* germanium, C on a lattice site next to N on a lattice site, at the measured lattice, charge -2, spin 1/2, about C1 symmetry, nucleus: Ge with 4 Ge at 2.45 to 2.48 Å, 4.32 Å from the atom with the most spin: PBEsol on HSE06 geometries (remark: probably depends on the cell's size) atomic spin population (Voronoi partitioning) 0.030 electrons
* non-crystalline In–Ga–Zn oxide with [In]:[Ga]:[Zn] = 1:4:1, In atom (bonded to 4 O; 3.24 Å from the defect) at an O vacancy holding two H (charge 0; as two H on metals; the missing O was bonded to 3 Ga; nearest metals Ga at 2.1 Å, Ga at 2.3 Å, Ga at 2.9 Å, Zn at 3.0 Å and Ga at 3.2 Å): r²SCAN (remark: such values missed their lab check, which had only other elements; a learned potential made the glass; includes a lasting rearrangement of the glass) ¹¹⁵In quadrupolar coupling constant C_Q 206 MHz, quadrupolar asymmetry parameter η_Q 0.48
* a shorted capacitor of polar (Pca21) Hf0.5Zr0.5O2 (001) between Ti-ended TiN(111) electrodes, 8 cation planes thick, ordered alloy, rock-salt TiN strained to fit the film, abrupt single-domain model, polarization counted from cubic fluorite, with Ta in place of the metal of the electrode's first plane at its top interface: PBEsol on r²SCAN+rVV10 geometries (remark: not checked against measurements) shift in the average of the top and bottom electron barriers on switching the polarization from down to up 0.37 eV, E_up − E_down per unit area -0.19 J/m2
* 4H-silicon carbide (P6₃mc), C-on-Si antisite next to a Si-site vacancy, in its lowest form at each charge: HSE06 (remark: the spin is unsure; not checked against measurements) P_min (q = -2, E_F at VBM), lowest principal value of the elastic dipole tensor P_ij (P > 0 for expansion) -14.3 eV, median eigenvalue of P_ij for q = -2 and E_F = E_v (positive = lattice expansion) -13.6 eV, largest principal value of the elastic dipole tensor in charge state -2 with the Fermi level at the VBM (positive for lattice expansion) 1.0 eV
* molybdenum mononitride (Pnma), Cr at an interstitial site: RPBE on r²SCAN geometries (remark: not checked against measurements; the perfect host can distort, which makes this less sure) solution energy of Cr relative to bulk Cr 4.11 eV
* two-HF aqueous cleavage of the Si-N bond in the SiO_xN_y model cluster Si(OSiH₃)₃-NHSiH₃, 3 further explicit waters, etchant at 1 mol/L, its parts already together, associative path: B3LYP-D4/C-PCM (remark: this method missed its lab check; ωB97M-V's Si-N barriers are far below those from measured etch rates) Gibbs free energy increase at 25 °C between the two points that define the ωB97M-V barrier 50.6 kJ mol⁻¹
* hydroxylated bixbyite Y2O3(111), with 3.1 bridging OH per nm², Zn atom (in C2H5Zn; bonded to C, and to 2 O of the surface) of the adsorbed product of the step O-H* + ZnEt2 → O-ZnEt* + C2H6, coverage 0.52 per nm²: HSE06 ΔSCF on r²SCAN+rVV10 geometries (remark: not checked against measurements; the product may have lower forms) core-level shift ΔE_B of Zn 2p3/2 referenced to Zn bonded to 2 C in isolated DEZ molecules -2.42 eV
* sapphire (alumina), Ta at an interstitial site, in its lowest form at each charge: r²SCAN (remark: the supercell may bias an open shell's anisotropy; not checked against measurements) P_min (q = +1, E_F at VBM), lowest principal value of the elastic dipole tensor P_ij (P > 0 for expansion) 34.5 eV, median eigenvalue of P_ij for q = +1 and E_F = E_v (positive = lattice expansion) 34.5 eV, largest principal value of the elastic dipole tensor in charge state +1 with the Fermi level at the VBM (positive for lattice expansion) 41.7 eV
* amorphous In-Ga oxide (In:Ga = 1:2), O atom (bonded to 1 In and 2 Ga at 1.85 to 2.16 Å), defect-free, quenched sample 5: LAK on r²SCAN geometries (remark: such values missed their lab check; a learned potential made the glass) NQCC C_Q for ¹⁷O 5.16 MHz
* dissociation of adsorbed ZrF₃ into adsorbed ZrF₂ and adsorbed F on the Si-terminated (021) surface of ZrSi₂ (c < a < b setting): rev-vdW-DF2 (remark: this method missed its lab check) E_a from the adsorbed reactant 0.96 eV
* the reaction NH3* → NH2* + H* on Mo(110) precovered with 2.3 (EtCp) per nm², 1.75 nm² cell: harmonic transition-state theory on r²SCAN+rVV10//rev-vdW-DF2 (remark: the same calculation in rev-vdW-DF2 missed its lab check on clean surfaces' barriers; any barrier to entering the layer is left out) log₁₀ of the reaction probability per gas-surface collision at 300 °C, without blocking by the layer -2.4
* gas-phase ligand-exchange reaction TiH₃Br + BH₃ → TiH₄ + BH₂Br: collision-limit rate theory on PW6B95-D3(BJ)//ωB97X-D3(BJ) (remark: not checked against measurements; no saddle was found, and the real rate may be far lower; the pair may be trapped as a complex) upper limit to log₁₀ k at 100 °C (high-pressure limit, k in cm³ molecule⁻¹ s⁻¹) -26.7, upper limit to log₁₀ k at 200 °C (high-pressure limit, k in cm³ molecule⁻¹ s⁻¹) -23.0, upper limit to log₁₀ k at 300 °C (high-pressure limit, k in cm³ molecule⁻¹ s⁻¹) -20.6, upper limit to log₁₀ k at 400 °C (high-pressure limit, k in cm³ molecule⁻¹ s⁻¹) -18.9